DFT results

We ran BEEF-vdW on La₃MnFeSb₃O₁₄ (space group R3̄m) and found that its DOS within ~0.4 eV of E_F is 0.195 states/eV per atom, its spin polarization near the Fermi level is -35.58 % and its maximum site-projected spin moment is 4.479 μ_B.
When a neutral Sr vacancy in Sr2Ir4ZnSn3 (space group P-4m2) (30-atom cell) is calculated with DFT (LDA), the DOS within ~0.4 eV of E_F is 0.414 states/eV per atom.
We ran HSEsol on a neutral Ni-on-Ir antisite in CuNiIrS4 (space group Imma) (28-atom cell) and found that its DOS within ~0.4 eV of E_F is 0.248 states/eV per atom.
When an In dopant on a Zn site in ZnAl₃ (space group C2/m) (1 in 9) is calculated with r2SCAN+D3(BJ), the DOS within ~0.4 eV of E_F is 0.341 states/eV per atom.
We ran DFT (r2SCAN) on a Ti dopant on a Zr site in ZrPtPd₂ (space group P4/mmm) (1 in 8) (remark: doubtful: the average over energy may be far from the value at the Fermi level itself, and can even change the other way) and found that its DOS within ~0.4 eV of E_F is 0.458 states/eV per atom.
We ran HSEsol on a Ga dopant on an Al site (12-fold site) in ZrCu₄Al₈ (space group C2/m) (1 in 16) and found that its DOS within ~0.4 eV of E_F is 0.280 states/eV per atom.
When Mn₂Pt₃Ni₅ (space group P4/mmm) is calculated with WC, the DOS within ~0.4 eV of E_F is 1.290 states/eV per atom, the spin polarization near the Fermi level is -10.87 % and the maximum site-projected spin moment is 3.393 μ_B.
We ran hybrid DFT (HSE06) on a neutral Sr interstitial in SrMgAg₅ (space group I4̄m2) (28-atom cell) and found that its DOS within ~0.4 eV of E_F is 0.285 states/eV per atom.
When a neutral Zn antisite on the Fe site in Y₄FeZn₃ (space group P4/mmm) (32-atom cell) is calculated with DFT (r2SCAN), the DOS within ~0.4 eV of E_F is 0.787 states/eV per atom, the spin polarization near the Fermi level is -13.54 % and the maximum site-projected spin moment is 2.732 μ_B.
We ran DFT-PBEsol on Y₃Se₂ (space group R3̄m) and found that its DOS within ~0.4 eV of E_F is 0.788 states/eV per atom.
When an As dopant on a Si site (site 3 of 4) in SnGe₅Si₂ (space group P3m1) (25% As) is calculated with rMS-RPBEl, the DOS within ~0.4 eV of E_F is 0.176 states/eV per atom.
We ran DFT (r2SCAN) on a Cd dopant on a Zn site in Y₂ZnAl (space group Amm2) (1 in 6) and found that its DOS within ~0.4 eV of E_F is 0.876 states/eV per atom.
We ran r2SCAN+SOC on Pt (space group P63/mmc) and found that its DOS within ~0.4 eV of E_F is 1.381 states/eV per atom.
When a Nb dopant on an Y site in AlB2-type yttrium diboride (1 in 18) is calculated with HSE12, the DOS within ~0.4 eV of E_F is 0.212 states/eV per atom.
When a Ba dopant on a Sr site in Sr₂IrPt₃Ge₄ (space group C222) (1 in 6) is calculated with hybrid DFT (HSE06), the DOS within ~0.4 eV of E_F is 0.337 states/eV per atom.
We ran HSE12s on Ni5S8 (space group C2/m) and found that its DOS within ~0.4 eV of E_F is 0.224 states/eV per atom.
We ran MS0 on neutral interstitial H in Sc₂HfRu₃ (space group P4/mmm) (24-atom cell) and found that its DOS within ~0.4 eV of E_F is 0.515 states/eV per atom.
We ran mBEEF on K2VBr6 (space group Fm-3m) and found that its DOS within ~0.4 eV of E_F is 0.468 states/eV per atom, its spin polarization near the Fermi level is 94.95 % and its maximum site-projected spin moment is 1.341 μ_B.
We ran DFT (LDA) on W₄C₃Si (space group P6₃/mmc) and found that its DOS within ~0.4 eV of E_F is 0.570 states/eV per atom.
When a Pb dopant on an In site in BaCa₂Mg₂In₂ (space group R3̄m) (1 in 8) is calculated with MS0, the DOS within ~0.4 eV of E_F is 0.507 states/eV per atom.
When an In dopant on a Ga site in La₂Ni₃Ga₂ (space group P2₁/m) (1 in 8) is calculated with DFT-PBEsol, the DOS within ~0.4 eV of E_F is 0.681 states/eV per atom.
When a neutral Ru antisite on the Si site (11-fold site) in Ru₂Ni₅Ge₂Si₂ (space group P3m1) (33-atom cell) is calculated with hybrid DFT (HSE06), the DOS within ~0.4 eV of E_F is 0.407 states/eV per atom.
When CaPt₄Ag (space group F4̄3m) is calculated with BLYP, the DOS within ~0.4 eV of E_F is 0.538 states/eV per atom.
We ran BEEF-vdW on Sb substituting for Sn (site 2 of 3) in Ir5Sn7 (space group I4mm) (1 in 21) and found that its DOS within ~0.4 eV of E_F is 0.373 states/eV per atom.
When a Pb dopant on an Al site (site 6 of 6) in Ga₂Al₆N₇P (space group P3m1) (1 in 18) is calculated with DFT (r2SCAN), the DOS within ~0.4 eV of E_F is 0.058 states/eV per atom.
When a B dopant on a C site (next to 5 Hf and 1 Mo) in Hf₃MoC₄ (space group P1̄) (1 in 16) is calculated with DFT-PBEsol, the DOS within ~0.4 eV of E_F is 0.314 states/eV per atom.
When a S dopant on a Se site (next to 3 Y) in La₃Y₂Se₆ (space group C2/m) (1 in 18) is calculated with r2SCAN+D3(BJ), the DOS within ~0.4 eV of E_F is 0.329 states/eV per atom.
We ran MS-PBEl on Li substituting for Ag in WPt6Ag (space group P4/mmm) (1 in 4) and found that its DOS within ~0.4 eV of E_F is 0.654 states/eV per atom.
We ran DFT-PBEsol on a neutral vacancy on the Mg sublattice (next to 1 Ca, 12 Mg and 1 Pd) in CaMg₁₁Pd (space group C2/m) (52-atom cell) and found that its DOS within ~0.4 eV of E_F is 0.492 states/eV per atom.
When a neutral vacancy on the C sublattice in Lu₅Ge₃C (space group P6₃/mcm) (36-atom cell) is calculated with r2SCAN+SOC, the DOS within ~0.4 eV of E_F is 0.316 states/eV per atom.
We ran N12 on a neutral Au interstitial in Ca3Au4Zn2In2 (space group P-3m1) (33-atom cell) and found that its DOS within ~0.4 eV of E_F is 0.441 states/eV per atom.
We ran HISS on a neutral vacancy on the Rb sublattice in RbPd₂F₅ (space group Imma) (32-atom cell) (remark: doubtful: the run may have ended in a false, metastable or unconverged electronic or spin state) and found that its DOS within ~0.4 eV of E_F is 0.185 states/eV per atom.